Computed values

Task: estimate the HSE12s result for a 2D form of Sn2TeS6 [P-31m] (layer count 1).
Answer: computed smallest direct gap 2.343 eV

Q: What does hybrid DFT (HSE06) give for SnAl5W2Hf4 [C2] (intermediate pair configuration) (remark: doubtful: it includes the strain energy of another functional's geometry)?
A: The interaction energy of the pair (negative for attraction) is -0.063 eV.